Compound  Case  Functional  Shortest distance from the molecule's Mo to an inhibitor's O [Å]  Shortest Cl–Ti distance between the molecule and the surface (Cl in the molecule, Ti in the surface) [Å]  h(Mo) of the precursor above the uppermost heavy atom of the unperturbed layer [Å]  Total Bader charge of the adsorbed molecule [e]
bare TiN(100)  MoCl5 adsorbed on a full inhibitor layer of ethanol (bound by EtOH → C2H5O* + ½ H2; 6.7 per nm²), less one molecule per cell,, 1.78 nm² cell  r2SCAN+rVV10  2.25  2.41  -0.6  -1.29